First-principles data

O interstitial in an electrode/dielectric/electrode stack of (001)-oriented monoclinic HfO₂ between TaN(001), 2.0 Å from the outermost electrode layer at interface 2, areal density 7.5×10¹³ cm⁻² by LAK (remark: one site in one model; unstable Bader basins) -> number of Bader electrons that the electrode gains from the defect -0.61, Bader charge of the O atom -1.36 e
oxygen vacancy in Mo(110)/a-Al₂O₃/Mo(110) stack, interface #1, 1.1 Å from the electrode's outermost atomic layer, first shell of 1 Al and 3 Mo, 8.9×10¹³/cm² by GGA-PBEsol (remark: one site in one model) -> number of Bader electrons that the electrode gains from the defect 1.00
interstitial O in a stack of amorphous SiO2 between Mo(110) electrodes with 1.8 more O per nm², 1.2 Å from the electrode's outer plane at interface 1, 8.9×10¹³ per cm² by GGA-PBEsol (remark: one site in one model) -> number of Bader electrons that the electrode gains from the defect -0.99, Bader charge of the O atom -1.04 e
V_O in an W(110)/a-Al₂O₃/W(110) stack with 6.2 extra O atoms per nm², 7.5 angstrom from the electrode's outer atomic plane at interface no. 1, inside non-crystalline Al₂O₃, bonding partners 3 Al, 8.8×10¹³ per square centimetre by r²SCAN (remark: one site in one model; unstable Bader basins) -> number of Bader electrons that the electrode gains from the defect 0.95